First-principles data

Calculations on a (110) slab of tetragonal Zr-Ag-Zn compound Zr4AgZn (space group P4/mmm, tetragonal) (film 4.6 angstroms in thickness) with BEEF-vdW (remark: doubtful: it includes the strain energy of another functional's geometry) yield a surface energy γ of 1.6 J/m2. With HISS, we obtain for a (110) slab of tetragonal ordered Hf0.2Zr0.8C (space group I4/mmm, tetragonal) (film 7.0 angstroms in thickness) (remark: doubtful: it includes the strain energy of another functional's geometry) a surface energy γ of 1.8 J/m2. Calculations on the (001) surface of Pd13Sn2 (space group P-1) (15.4 Å film) with HSE06 (remark: doubtful: it includes the strain energy of another functional's geometry) yield a surface energy γ of 1.5 J/m2. With r2SCAN, we obtain for the (10-10) surface of Y6Ga2Al (space group P-62m) (13.5 Å film) a surface energy γ of 1.0 J/m2. Calculations on the (0001) surface of hexagonal K3Bi (space group P63/mmc) (16.3 Å film) with PET-OMAD-S (machine-learned potential) yield a surface energy γ of 0.2 J/m2. With PET-MAD-S 1.6 (machine-learned potential), we obtain for a (001) slab of tetragonal Fr5HF4 (space group I4/m, tetragonal) (film 12.3 angstroms in thickness) a surface energy γ of 0.1 J/m2. With r2SCAN, we obtain for a (311) slab of Pt (platinum) (film 7.1 angstroms in thickness) a surface energy γ of 2.0 J/m2. Experiment gives Pt (Fm-3m) a mean surface energy of 2.28 J/m² (polycrystal). Calculations on a (10-10) slab of trigonal zirconium molybdenum nitride ZrMoN2 (space group P31m, trigonal) (film 6.0 angstroms in thickness) with PBEsol yield a surface energy γ of 3.3 J/m2. Calculations on a (001) slab of orthorhombic Ti-Cu compound TiCu4 (space group Pnma, orthorhombic) (film 6.4 angstroms in thickness) with PET-OMAD-S (machine-learned potential) yield a surface energy γ of 2.1 J/m2. With PBEsol+D3(BJ), we obtain for a (100) slab of tetragonal B2NP (space group P-4m2, tetragonal) (film 13.0 angstroms in thickness) (remark: doubtful: it includes the strain energy of another functional's geometry) a surface energy γ of 1.8 J/m2. With MEAM (force field), we obtain for a (001) slab of orthorhombic V-Pt compound V11Pt (space group Immm, orthorhombic) (film 6.2 angstroms in thickness) a surface energy γ of 2.6 J/m2. With PBEsol, we obtain for a (110) slab of monoclinic Pt3S4Te2 (space group C2/m, monoclinic) (film 11.3 angstroms in thickness) a surface energy γ of 1.1 J/m2.